Ga<sub>3</sub>Al<sub>5</sub>As<sub>3</sub>Sb<sub>5</sub> (Cm), substitutional germanium impurity at the arsenic site (site 1 of 3), 1 in 9
functional: DFT-LDA
computed gap between filled and empty levels: 0.000 eV